We ran DFT (r2SCAN) on SrAg2Au3 (space group Cmcm) and found that its imaginary dielectric function ε2 (interband only) at 0.5 eV is 48, its imaginary dielectric function ε2 (interband only) at 0.75 eV is 29, its imaginary dielectric function ε2 (interband only) at 1 eV is 37, its imaginary dielectric function ε2 (interband only) at 1.25 eV is 32, its imaginary dielectric function ε2 (interband only) at 1.5 eV is 28 and its imaginary dielectric function ε2 (interband only) at 2 eV is 15.
We ran DFT (r2SCAN) on Ca2RhCu (space group P21/m, No. 11) and found that its imaginary dielectric function ε2 (interband only) at 3 eV is 10 and its imaginary dielectric function ε2 (interband only) at 5 eV is 3.3.
When ScPt3Al2 (space group P63/mmc, No. 194) is calculated with DFT (r2SCAN), the imaginary dielectric function ε2 (interband only) at 3 eV is 12 and the imaginary dielectric function ε2 (interband only) at 5 eV is 10.
When erbium monosulfide (ErS) (space group Fm-3m, No. 225) is calculated with DFT (r2SCAN), the imaginary dielectric function ε2 (interband only) at 3 eV is 1.3 and the imaginary dielectric function ε2 (interband only) at 5 eV is 2.6.
When Sc3Ir2Zn3 (space group P-62m, No. 189) is calculated with DFT (r2SCAN), the imaginary dielectric function ε2 (interband only) at 3 eV is 13 and the imaginary dielectric function ε2 (interband only) at 5 eV is 7.3.
We ran DFT (r2SCAN) on Mg6Ag5Bi (space group Immm) and found that its imaginary dielectric function ε2 (interband only) at 0.5 eV is 100, its imaginary dielectric function ε2 (interband only) at 0.75 eV is 78, its imaginary dielectric function ε2 (interband only) at 1 eV is 55, its imaginary dielectric function ε2 (interband only) at 1.25 eV is 37, its imaginary dielectric function ε2 (interband only) at 1.5 eV is 34 and its imaginary dielectric function ε2 (interband only) at 2 eV is 18.
When ZrAu6Al2 (space group P-3m1, No. 164) is calculated with DFT (r2SCAN), the imaginary dielectric function ε2 (interband only) at 3 eV is 12 and the imaginary dielectric function ε2 (interband only) at 5 eV is 6.5.
We ran DFT (r2SCAN) on TaWIr2 (space group Pmmm, No. 47) and found that its imaginary dielectric function ε2 (interband only) at 3 eV is 23 and its imaginary dielectric function ε2 (interband only) at 5 eV is 14.